Calculated properties

compound & space group & system & functional & remark & E_vac − EF [eV] & experiment \\
\hline
anti-rutile Ti2N & - & (100)-oriented surface, film thickness 12.4 Å & RPBE & - & 3.18 & - \\
ordered NbAs0.5P0.5 & No. 44 & (100)-oriented surface, film thickness 6.7 Å & DFT (LDA) & - & 4.82 & - \\
MoNb & - & slab model of the (100) surface, thickness ≈ 8 Å, W substituted for the outermost Mo & DFT-PBE & - & 3.84 & - \\
MoTiSi2 & No. 187 & (010)-oriented surface, film thickness 5.8 Å & DFT-PBEsol & - & 3.78 & - \\
AlPt & No. 123 & (110)-oriented surface, film thickness 4.5 Å & DFT-PBEsol & - & 5.06 & - \\
WGeSi & No. 107 & (100)-oriented surface, film thickness 4.9 Å & DFT-PBE & - & 4.78 & - \\
tetragonal CrB & I41/amd & (110) surface, 5.1 Å film & r2SCAN+rVV10 & doubtful & 5.10 & CrB (Cmcm): work function = 3.03 eV (298 K) \\
Mo5Ti & No. 10 & (100)-oriented surface, film thickness 10.9 Å & DFT-PBEsol & - & 3.92 & - \\
MoWAl & No. 107 & (100)-oriented surface, film thickness 6.5 Å & DFT-r2SCAN & - & 3.91 & - \\
AlCuNiAg & No. 99 & (110)-oriented surface, film thickness 6.2 Å & DFT-PBEsol & - & 4.63 & - \\
VTa2C3 & No. 71 & (001)-oriented surface, film thickness 9.2 Å & DFT-r2SCAN & - & 3.74 & - \\
Ni3Fe2 & No. 71 & (001)-oriented surface, film thickness 19.0 Å & DFT (LDA) & - & 4.49 & - \\
SnFe3 & No. 194 & (0001)-oriented surface, film thickness 8.5 Å & DFT-r2SCAN & - & 4.57 & - \\
ZrTi2N3 & P-3m1 & (10-10) surface, 5.3 Å film & DFT-r2SCAN & - & 4.10 & - \\
AuCuSb2 & P-3m1 & (10-10) surface, 14.8 Å film & PBE+SOC & - & 4.34 & - \\
TaMgN2 & - & slab model of the (110) surface, film thickness ~9 Å, {100}-oriented with respect to the parent cubic axes, Zn in place of the outermost Mg & DFT-PBEsol & doubtful & 3.19 & - \\